Simulation summary

Calculations on the reaction Si-Si + HCl → Si-Cl + H-Si of one molecule with one Si-Si bond in hydrogenated amorphous Si network (H₁₂Si₁₀₈) in which 10% of the atoms are H (at one 2.29 Å bond picked as typical, with the attacked Si bonded to 1 H and 3 Si, and the leaving Si to 4 Si at angles of 103°, 113° and 123° to the bond, with the molecule beside it, before it reacts) with r2SCAN+rVV10 (remark: a learned potential made the glass) yield a d(Si_attacked–Si_leaving) of 2.30 angstrom, a Si(attacked)–Cl(molecule) distance of 2.90 angstrom, a distance between the Cl of the molecule and the transferred H of 1.31 angstrom and a r(leaving Si···transferred H) of 2.53 angstrom.